First-principles data

At the DFT-r2SCAN level, ScZn2Al2 [I4/mmm] shows a mean interband ε2 from 800 to 2500 nm of 31. According to DFT-r2SCAN, intermetallic Nb$_2$GaAl [P2$_1$/m] has a mean interband ε2 from 800 to 2500 nm of 36. According to DFT-r2SCAN, lithium zirconium phosphide (LiZr$_5$P$_6$) [C2/m] has a mean interband ε2 from 800 to 2500 nm of 16. According to DFT-r2SCAN, barium germanide (BaGe) [I4$_1$/amd] has a mean interband ε2 from 800 to 2500 nm of 10. At the DFT-r2SCAN level, intermetallic ZrNi$_2$Zn [P6$_3$/mmc] shows a mean interband ε2 from 800 to 2500 nm of 35. According to DFT-r2SCAN, LaScPd4 [Cmcm] has a mean interband ε2 from 800 to 2500 nm of 31. At the DFT-r2SCAN level, intermetallic Sc$_5$Bi [Cmmm] shows a mean interband ε2 from 800 to 2500 nm of 32. According to DFT-r2SCAN, lanthanum aluminum silicide (La$_3$Al$_2$Si$_4$) [C2/m] has a mean interband ε2 from 800 to 2500 nm of 35. At the DFT-r2SCAN level, hafnium zirconium antimonide (HfZr$_3$Sb$_2$) [P$\bar{4}$m2] shows a mean interband ε2 from 800 to 2500 nm of 29. According to DFT-r2SCAN, strontium platinum copper phosphide (Sr$_2$Pt$_4$CuP$_3$) [P$\bar{4}$m2] has a mean interband ε2 from 800 to 2500 nm of 18. At the DFT-r2SCAN level, intermetallic Ca$_5$Sn$_4$ [C2/m] shows a mean interband ε2 from 800 to 2500 nm of 10. At the DFT-r2SCAN level, intermetallic TiMnCu$_4$In$_2$ [P4/mmm] shows a mean interband ε2 from 800 to 2500 nm of 24. At the DFT-r2SCAN level, intermetallic Pd$_6$ZnBi [P4/mmm] shows a mean interband ε2 from 800 to 2500 nm of 41. At the DFT-r2SCAN level, intermetallic Rh$_2$FeIn [P4/mmm] shows a mean interband ε2 from 800 to 2500 nm of 28. According to DFT-r2SCAN, intermetallic IrPtAg [P4/nmm] has a mean interband ε2 from 800 to 2500 nm of 77. At the DFT-r2SCAN level, lanthanum magnesium nickel germanide (LaMgNi$_2$Ge$_2$) [P$\bar{3}$m1] shows a mean interband ε2 from 800 to 2500 nm of 23. According to DFT-r2SCAN, yttrium palladium boride (Y$_3$Pd$_{13}$B$_2$) [P6/mmm] has a mean interband ε2 from 800 to 2500 nm of 42. According to r²SCAN+rVV10, gallium tantalum niobium sulfide (Ga$_2$TaNb$_2$S$_6$) [R32] has a mean interband ε2 from 800 to 2500 nm of 2.3. According to r²SCAN+rVV10, Nb2NiTe2Se4 [C2/m] has a mean interband ε2 from 800 to 2500 nm of 9.6. According to DFT-r2SCAN, intermetallic TiRhPtIn [I$\bar{4}$m2] has a mean interband ε2 from 800 to 2500 nm of 29. At the DFT-r2SCAN level, calcium zinc germanide (Ca$_3$Zn$_4$Ge$_4$) [Immm] shows a mean interband ε2 from 800 to 2500 nm of 15. At the DFT-r2SCAN level, TbAuIn [P-62m] shows a mean interband ε2 from 800 to 2500 nm of 28. At the DFT-r2SCAN level, yttrium indium nitride (Y$_3$InN) [Pm$\bar{3}$m] shows a mean interband ε2 from 800 to 2500 nm of 5.0. At the DFT-r2SCAN level, yttrium scandium palladium oxide (Y$_2$ScPdO) [P4/mmm] shows a mean interband ε2 from 800 to 2500 nm of 20.